Computed values

Crystal  Space group  System  Theory  Remark  Formation energy [eV]
TaPt3Se8  P-3m1, no. 164  neutral antisite Pt on the Se sublattice (site 1 of 4), 36-atom simulation cell, with respect to the elemental phases  PET-OMAD-S (machine-learned potential)  doubtful: it includes the strain energy of another functional's geometry  1.91